First-principles data

GFN1-xTB (tight binding) run on gallium phosphide finished: Vickers hardness (empirical estimate) = 5.878 GPa, longitudinal speed of sound in a polycrystal = 5.702 km/s, transverse speed of sound in a polycrystal = 3.239 km/s, elastic Debye temperature = 379.6 K [experimental value: Knoop hardness 964 kgf/mm² (zincblende), longitudinal speed of sound 6.32 km/s (298 K), transverse speed of sound 3.75 km/s, Debye temperature 446 K (sphalerite)]